According to RPBE, C at the Σ27 (115)[1-10] symmetric tilt grain boundary in fcc Cu (1.0 solute atoms per nm²) (remark: the same calculation in r2SCAN missed its lab check; may depend on the cell's size) has an E$_{seg}$ at the most stable site (reference: most stable site in bulk Cu, negative = bound) of -0.39 eV.